compound & case & functional & remark & lowest-energy charge state over the entire In0.5Ga0.5As bandgap [e] \\
\hline
O interstitial in the interfacial region of Al2O3 on As-terminated (001) In0.5Ga0.5As & 5.2 Å into the amorphous Al2O3 from interface 2, the lower As-terminated (001) face of In0.5Ga0.5As against Al2O3, bonded to 3 Al at charge -2 & TASK & one site in one model; shallow levels aren't counted & -2 \\